Calculations on H interstitial near the nitrided SiO2/4H-SiC interface on the polar faces (2.1 Å into the 4H-SiC from interface 2, the C face, (000-1), of 4H-SiC against nitrided SiO2, bonded to 1 C at charge +1, bonded to 1 C at charge -1, Fermi level at the VBM of 4H-SiC, against H2 molecules) with r2SCAN meta-GGA (remark: one site in one model; not checked against measurements) yield an E_f (q = +1) of 0.00 eV, an E_f (q = 0) of 0.73 eV and an E_f (q = -1) of 1.94 eV. With optB88-vdW//rev-vdW-DF2, we obtain for CH3NH adsorbed on the nitrogen-terminated (10-11) face of epsilon-phase TaN (remark: the same calculation in rev-vdW-DF2 missed its lab check) a formation energy taking CH4(g), NH3(g) and H2(g) as reference states of -1.11 eV. Calculations on SiHCl2 on the Si-terminated (021) facet of TiSi2 in the C49 structure (axis convention a < c < b) with r2SCAN+rVV10//rev-vdW-DF2 (remark: the same calculation in rev-vdW-DF2 missed its lab check) yield a formation energy taking HCl(g), SiH4(g) and H2(g) as reference states of -2.65 eV. Calculations on amorphous gallium zinc oxide (2:1 Ga:Zn) with one O replaced by N (at an O site originally bonded to Ga at 1.85 Å, Ga at 1.92 Å, Zn at 2.20 Å, Zn at 2.24 Å, Fermi level at the conduction band minimum, against ½N2 and ½O2) with HISS (remark: a learned potential made the glass; not checked against measurements, and a related check on crystals missed; one site in one model; may include the glass's own relaxation) yield an E_f (q = +1) of 7.04 eV and an E_f (q = -1) of 3.27 eV. Calculations on H interstitial near the amorphous Al2O3/amorphous InGaZn4O7 interface (3.9 Å into the amorphous InGaZn4O7 from interface 2, bonded to 1 O at charge +1, bonded to 1 In + 1 Zn at charge -1, Fermi level at the VBM of amorphous InGaZn4O7, against H2 molecules) with HSE06 hybrid DFT (remark: one site in one model; not checked against measurements) yield an E_f (q = 0) of 2.32 eV. Calculations on the BHI adsorbate on Mo(321) with optB88-vdW//rev-vdW-DF2 (remark: the same calculation in rev-vdW-DF2 missed its lab check) yield a formation energy taking BH3(g), HI(g) and H2(g) as reference states of -3.03 eV. Calculations on N occupying the oxygen site in underdense a-InGaZnO4 (ρ = 5.24 g cm⁻³) (at an O site originally bonded to Ga at 1.86 Å, Ga at 1.90 Å, Zn at 2.03 Å, Zn at 2.27 Å, Fermi level at the conduction band minimum, against ½N2 and ½O2) with HSE06 (relaxed in HSE06) (remark: a learned potential made the glass; not checked against measurements, and a related check on crystals missed; one site in one model; includes a lasting rearrangement of the glass) yield an E_f (q = +1) of 6.25 eV. Calculations on SiH2N(CH3)2 adsorbed on Ru/Si-terminated CsCl-type RuSi(110) with rev-vdW-DF2 (remark: this method missed its lab check) yield a formation energy relative to CH4(g), NH3(g), SiH4(g) and H2(g) of -0.33 eV. Calculations on Al(N(CH3)2) adsorbed on Al-terminated θ-CuAl2(001) with RPBE//rev-vdW-DF2 (remark: the same calculation in rev-vdW-DF2 missed its lab check) yield a formation energy referenced to solid Al and gas-phase CH4, NH3 and H2 of 1.97 eV. Calculations on NH2 on acac-precovered Ir(111) (1.9 acac/nm²) (1.61 nm² cell, acac: acetylacetonate) with r2SCAN+rVV10//rev-vdW-DF2 (remark: the same calculation in rev-vdW-DF2 missed its lab check on clean surfaces) yield a formation energy with NH3(g) and H2(g) as reference states of -0.41 eV. Calculations on cyclo[CH2CHCHCHCHCH] adsorbed on Ru(0001) with optB88-vdW//rev-vdW-DF2 (remark: the same calculation in rev-vdW-DF2 missed its lab check) yield a formation energy with CH4(g) and H2(g) as reference states of 4.05 eV. Calculations on CH3CH2CH2CH adsorbed on Al-terminated γ-TiAl(110) with optB88-vdW//rev-vdW-DF2 (remark: the same calculation in rev-vdW-DF2 missed its lab check) yield a formation energy with CH4(g) and H2(g) as reference states of 2.41 eV. With optB88-vdW//rev-vdW-DF2, we obtain for cyclic CCHCHCHCHCH adsorbed on the Si-terminated (10-11) surface of hexagonal MoSi2 (remark: the same calculation in rev-vdW-DF2 missed its lab check) a formation energy with CH4(g) and H2(g) as reference states of 5.93 eV. With RPBE//rev-vdW-DF2, we obtain for incoming C atom adsorbed on Rh(111) with 13.9 O per nm² already on the surface (1.01 nm² cell) (remark: the same calculation in rev-vdW-DF2 missed its lab check on clean surfaces; an adsorbed atom has sunk below the surface) a formation energy with CH4(g) and H2(g) as reference states of 2.56 eV and an adsorption energy difference from the bare surface (positive if weaker) of 0.80 eV. With r2SCAN meta-GGA, we obtain for one F atom replacing one O atom in amorphous In-Ga-Zn oxide (In:Ga:Zn atomic ratio 2:1:1) (at an O site originally bonded to Ga at 1.83 Å, Ga at 1.88 Å, In at 2.12 Å, Fermi level at the conduction band minimum, against ½F2 and ½O2) (remark: a learned potential made the glass; not checked against measurements; one site in one model) an E_f (q = +1) of -0.68 eV. Calculations on the PH2 adsorbate on Pt(111) with RPBE//rev-vdW-DF2 (remark: the same calculation in rev-vdW-DF2 missed its lab check) yield a formation energy with PH3(g) and H2(g) as reference states of -1.46 eV.